Computed values

- ZnO, nearest-neighbor S<sub>O</sub>–N<sub>O</sub> pair, charge +2, spin 1/2, about C1 symmetry, nucleus: Zn with 3 O at 1.91 to 1.95 Å and 1 S at 2.38 Å, 3.3 Å from the atom with the most spin: r2SCAN on HSE06 geometries ⁶⁷Zn quadrupolar coupling constant C<sub>Q</sub> 34.9 MHz, Voronoi spin population of the atom 0.026 electrons